First-principles data

Within PBEsol on rescaled r2SCAN geometries, the Cu-Cl complex (substitutional Cu and off-center substitutional Cl on two Ru sites) in ruthenium (Ru) (P63/mmc, hexagonal) (supercell of 96 sites, pair distance 3.50 Å, ideal sites 3.79 Å apart, 2 shared host neighbours, Cl with 3 neighbouring Ru) (remark: the same calculation in r2SCAN missed its lab check on indium's pairs in Cu and Ag; may include binding to the vacancy beside Cl) is found to have a binding energy (positive if they attract) of 0.015 eV.